Crystal & Space group & System & Theory & Remark & Result \\
\hline
chlorinated monoclinic HfO2(-111), with 9.2 Cl per nm² & - & reaction Hf* + 4 Cl* + 2 CO(g) → Hf vacancy + HfCl4(CO)2(g) at a top Hf atom (originally bonded to 4 O and 3 Cl), 1.31 nm² cell & r2SCAN+rVV10 & not checked against measurements; includes the strain of a crowded layer; may include a rearrangement of the surface & overall energy of reaction per atom etched 0.87 eV \\
dissociation of C$_2$H$_2$* into CHC* and H* on Si-terminated hexagonal MoSi$_2$(10$\bar{1}$1) & - & - & rev-vdW-DF2 & this method missed its lab check & reaction barrier measured from the adsorbed reactant 1.43 eV; saddle-point energy with respect to the gaseous reactant -1.31 eV \\
HfO$_2$ on Si(110) with an interfacial SiO$_2$ layer & - & O atom (bonded to 3 Hf at 2.08 to 2.21 Å; 0.8 Å into the amorphous HfO2 from the SiO2/HfO2 interface nearest the channel's lower face) in a stack & DFT-HSE06 & one small model of the interface & IAO-derived net atomic charge q(O) in the ground state -0.82 e \\
interstitial H in a non-crystalline In-Ga-Zn mixed oxide (In:Ga:Zn = 1:3:2 by moles of metal) & - & - & DFT-HSE06 & a learned potential made the glass; not checked against measurements; the RPA puts such levels lower in energy; some of its traps are shallow in r2SCAN, and may ionise in a larger cell & std. dev. over samples of the +1/-1 transition energy level, most stable site for each charge 0.20 eV \\
an isolated pair of neutral Ca and Pb atoms & - & lowest electronic state found & scalar-relativistic r2SCAN & - & HOMO level at 0.7 Å separation -3.76 eV; HOMO level at 0.8 Å separation -2.78 eV; HOMO level at 0.9 Å separation -3.49 eV; HOMO level at 1 Å separation -3.48 eV; HOMO level at 1.1 Å separation -4.20 eV; HOMO level at 1.2 Å separation -4.00 eV \\
Si$_{32}$C$_{16}$O$_{48}$H$_{32}$ supercell representing OSG (SiCOH) with one CH$_2$ bridge per three oxygen bridges & - & reaction Si-O + NH3 → Si-NH2 + H-O of one molecule with one Si-O bond, 3 typical bonds, averaged & r2SCAN+rVV10 & barely checked against measurements; the glass is a bond-switching model; probably about 0.2 eV too low, to judge by coupled cluster on molecules & TS energy (relative to the isolated molecule and bare glass) 1.99 eV; activation energy relative to the molecule's lowest-energy state next to the bond 2.19 eV \\
scission of SiF2I2* into SiFI2* and F* on the (011) face of IrSi terminated by Si (axes b < a < c) & - & - & harmonic transition-state theory on RPBE//rev-vdW-DF2 & only an estimate, as no saddle converged & log10 of the reverse rate coefficient in s⁻¹ per surface site at 300 °C, for unit coverages of the reacting species -6.1; base-10 logarithm of the reactive sticking coefficient at 300 °C -12.7 \\
the reaction Co(iPr-amd)* + H* → Co* + HiPr-amd* on Si-terminated CoSi2(111) & - & HiPr-amd: N,N'-diisopropylacetamidine, iPr-amd: N,N'-diisopropylacetamidinate & r2SCAN+rVV10//rev-vdW-DF2 & this method puts whole depositions too far uphill & energy change of the surface reaction, each species adsorbed on its own 0.39 eV \\
fluorine-terminated bixbyite-type In$_2$O$_3$(111) with a F surface density of 3.4 nm⁻² & - & ligand transfer F* + Si(CH3)4 → CH3* + SiF(CH3)3, which hands CH3 to a top In atom (originally bonded to 3 O and 3 F), 1.78 nm^2 surface supercell & r2SCAN+rVV10 & - & carbon-indium distance in the transition-state geometry, for the bond that forms 2.19 angstrom; silicon-fluorine distance in the transition-state geometry, for the bond that forms 2.10 angstrom; silicon-carbon distance in the transition-state geometry, for the bond that breaks 2.39 angstrom; length of the shortest of 3 scissile F-In bonds in the transition-state geometry 2.22 angstrom; length of the longest of 3 scissile F-In bonds in the transition-state geometry 3.18 angstrom; ν$_{imag}$ of the transition state (lower bound) 158 cm⁻¹ \\
dual cation-doped m-HfO$_2$ (P21/c) with Al on 6.25% and Si on 3.12% of cation sites and charge-compensating vacancies on 1.56% of O sites & - & stress-free, Hf$_{29}$Al$_2$SiO$_{63}$ SQS supercell, one configuration & r2SCAN+rVV10 & - & mean atomic charge of Al from Bader analysis 2.59 e; mean atomic charge of Hf from Bader analysis 2.72 e; mean atomic charge of Si from Bader analysis 3.29 e; mean atomic charge of O from Bader analysis -1.39 e \\
gaseous Ni(NMe2) & - & name: (dimethylamido)nickel & ωB97M-V//ωB97X-D3(BJ) & not checked against measurements; the double hybrid and the other functionals disagree & first vertical ionization energy 6.77 eV; adiabatic ionization potential 6.70 eV \\
α-quartz silicon dioxide & P3$_2$21 & pair made of the F interstitial and an As-on-Si substitution, charge 0, atom: As with 4 O at 1.71 to 1.76 Å and 1 F at 1.77 Å, part of the defect & r2SCAN ΔSCF & such values missed their lab check & As 3d core-level binding energy shift relative to substitutional As on the Si site in charge state +1 -1.67 eV; As 3d initial-state CLS vs. As_Si (q = +1) -1.63 eV; final-state component of the As 3d CLS (vs. As_Si with q = +1) -0.04 eV \\
acid dissociation [Pb(NH$_3$)$_2$(H$_2$O)$_2$]²⁺ ⇌ [Pb(NH$_3$)$_2$(OH)(H$_2$O)]⁺ + H⁺ in water & - & - & ωB97M-V/C-PCM//B3LYP-D4 with no outer waters and a literature proton hydration energy & the same calculation in ωB97M-V/SMD missed its lab check & acid ionization constant (pK_a) at 25 °C 3.3 \\
gaseous Mo(OAc)2⁻ & - & sextet, anion of: bis(acetato)molybdenum & r2SCAN-D4//ωB97X-D3(BJ) & a ground state's spin is unsure & electronic energy of the quartet relative to the sextet 0.10 eV \\
the gas-phase dissociation NbS2⁻ → NbS + S⁻ & - & - & ωB97M-V//ωB97X-D3(BJ) & not checked against measurements & dissociation energy at 0 K 4.99 eV \\
amorphous Al$_2$O$_3$ with a surface OH density of 7.2 nm⁻² & - & surface O atom (bonded to H and 2 Al, and to In of the adsorbate; donating an H bond to O; 1.3 Å below the adsorbate-free surface's top heavy atom) beside intact adsorbed InCl3, adsorbate coverage of 0.90 per nm² & r2SCAN on r2SCAN+rVV10 geometries & one small patch, and a learned potential made the glass; the surface is metastable, as it has a lower form; a bond of the surface opens & atoms-in-molecules (AIM) charge on O in the ground state -1.50 e; final-state Bader charge of O, including the core-hole charge -0.92 e \\